First-principles data

HSE06 on r²SCAN geometries run on indium gallium oxide (amorphous, 2 In per 1 Ga), In atom (bonded to 5 O at 2.07 to 2.24 Å), no defects, quench #4 (remark: such values missed their lab check, which had only other elements; a learned potential made the glass) finished: ¹¹⁵In C_Q = 292 MHz
HSE06 on r²SCAN geometries run on indium zinc oxide (amorphous, 5 In per 1 Zn), In atom (bonded to 5 O at 2.09 to 2.17 Å), no defects, quench #7 (remark: such values missed their lab check, which had only other elements; a learned potential made the glass) finished: ¹¹⁵In C_Q = 221 MHz
DFT-r2SCAN run on indium zinc oxide (amorphous, 2 In per 1 Zn), In atom (bonded to 5 O; to 6 O without the defect; 2.46 Å from the defect) at an O vacancy holding one H (charge +1; as H on metal; the missing O was bonded to 3 In and 1 Zn; nearest metals In at 2.1 Å, In at 2.2 Å, In at 2.5 Å, Zn at 2.7 Å and In at 3.6 Å) (remark: such values missed their lab check, which had only other elements; a learned potential made the glass; includes a lasting rearrangement of the glass; the sign means little, as η is near 1) finished: ¹¹⁵In C_Q = -201 MHz, EFG asymmetry parameter η = 0.95